First-principles data

| formula | case | theory | remark | ΔE_B(Zn 2p) with respect to the pristine-film Zn average [eV] |
|---|---|---|---|---|
| low-density a-InGaZnO₄ (ρ = 5.24 g/cm³) | Zn atom (neighbours O at 1.92, 1.95 and 2.01 Å; H at 1.79 Å; nearest metal Zn at 2.80 Å; 1.79 Å from the defect) at an O vacancy holding one H (charge +1; as H on metal; the missing O was bonded to 1 In, 1 Ga and 1 Zn; nearest metals Zn at 1.8 Å, In at 2.0 Å, Ga at 2.8 Å, Zn at 3.0 Å and Zn at 3.3 Å) | r²SCAN ΔSCF | not checked against measurements; a learned potential made the glass; the structure isn't a minimum in HSE06; without the cell's charged background, about 0.2 eV higher per unit of positive charge | 0.00 |